DFT results

compound  symmetry  system  theory  density of states within about 0.4 eV of the Fermi level [states/eV per atom]
InGaSbBi  R3m, #160  neutral antimony-site vacancy (V(Sb)), calculated in a cell of 28 atoms  PW91  0.312
Ti₄Co₇Ge₆  Im3̄m, #229  -  LDA  0.679
Si₃CGe₂  P3m1, #156  -  SCAN  0.111
Hf5CPN3  Cm  -  LAK  0.283